Calculated properties

With r²SCAN+rVV10, we obtain for a (010) slab of AgCs₈Cu₁₆Se₃₂V₇ [P1] a surface energy per unit area of 0.54 J/m^2.

With r²SCAN+rVV10, we obtain for a (111̄) slab of monoclinic dirubidium molybdate a surface energy per unit area of 0.35 J/m^2.

Calculations on a (010) slab of Co₈Nb₈O₄₈SnSr₁₅ [C2] (NSP calculation) with r²SCAN+U yield a surface energy per unit area of 1.29 J/m^2.

Calculations on a (010) slab of Ga₂GeMn₂ [C2/m] with r2SCAN yield a surface energy per unit area of 0.96 J/m^2.

Calculations on the (111) surface of TlAg4Se3 [P4/mmm] with r2SCAN yield a surface energy per unit area of 0.30 J/m^2.

Calculations on a (202̄1) slab of SiTi₂ [P6̄2m] with r2SCAN yield a surface energy per unit area of 2.29 J/m^2.

Calculations on a (041) slab of BCd₂Rh₂ [Cmcm] with r2SCAN yield a surface energy per unit area of 1.10 J/m^2.

With r2SCAN, we obtain for a (041) slab of GeHoSi [Cmcm] a surface energy per unit area of 0.84 J/m^2.

Calculations on a (001) slab of Au₂HgSSnTe₃ [Cm] with r²SCAN+rVV10 yield a surface energy per unit area of 0.17 J/m^2.

Calculations on a (112̄0) slab of SiSn₃Zr₅ [P6₃/mcm] with r2SCAN yield a surface energy per unit area of 1.63 J/m^2.

Calculations on the (001) surface of V3C2 [Cmcm] with r²SCAN+rVV10 yield a surface energy per unit area of 2.97 J/m^2.

Calculations on a (111) slab of HfO₅Te [Cc] with r²SCAN+rVV10 yield a surface energy per unit area of 1.23 J/m^2.

Calculations on a (112̄2) slab of CuPb₃Zr₅ [P6₃/mcm] with r2SCAN yield a surface energy per unit area of 1.49 J/m^2.

Calculations on a (101) slab of N₅Zr₄ [C2/m] with r2SCAN yield a surface energy per unit area of 1.41 J/m^2.

With r2SCAN, we obtain for a (010) slab of LaNi [Cmcm] (NSP calculation) a surface energy per unit area of 0.60 J/m^2.

Calculations on a (301) slab of CrPb₄Sn₁₁Te₁₆ [I4/mmm] with r²SCAN+rVV10 yield a surface energy per unit area of 0.37 J/m^2.